MACE-MPA-0 (machine-learned potential) predicts that copper(II) oxide(101) surface in P42/mmc (5.0-Å-thick slab) has a surface energy of 0.4 J/m².

r2SCAN+SOC gives Al4CuW(110) surface in Cmme (6.7-Å-thick slab) (remark: doubtful: it includes the strain energy of another functional's geometry) a surface energy of 1.5 J/m².

MACE-MPA-0 (machine-learned potential) predicts that the (010) surface of WP2 in Cmc21 (16.6 Å film) has a surface energy of 1.2 J/m².

LDA gives TiNb(100) surface in Cmmm (4.8-Å-thick slab) (remark: doubtful: it includes the strain energy of another functional's geometry) a surface energy of 2.3 J/m².

MACE-MPA-0 (machine-learned potential) predicts that the (111) surface of FeSi2 in Fm-3m (12.4 Å film) has a surface energy of 1.2 J/m².

rev-vdW-DF2 predicts that Hf3Ge2(100) surface in P4/mbm (3.5-Å-thick slab) (remark: doubtful: it includes the strain energy of another functional's geometry) has a surface energy of 2.3 J/m².

PBEsol gives GaInTe2(11-20) surface in R-3m (8.5-Å-thick slab) a surface energy of 0.3 J/m².

LDA predicts that Sn8AuNi(010) surface in C222 (17.5-Å-thick slab) (remark: doubtful: it includes the strain energy of another functional's geometry) has a surface energy of 0.5 J/m².

rigid-ion Morse (force field) predicts that SnGeO4(100) surface in Cmmm (13.1-Å-thick slab) has a surface energy of 2.1 J/m².

PBE gives Ga2GeSiO7(010) surface in Cm (4.1-Å-thick slab) (remark: doubtful: it includes the strain energy of another functional's geometry) a surface energy of 1.3 J/m².

r2SCAN predicts that Ta3Ge4Si2(001) surface in C2 (13.4-Å-thick slab) (remark: doubtful: it includes the strain energy of another functional's geometry) has a surface energy of 2.1 J/m².

PBE predicts that CdNiPt2(010) surface in C2/m (5.5-Å-thick slab) has a surface energy of 1.6 J/m².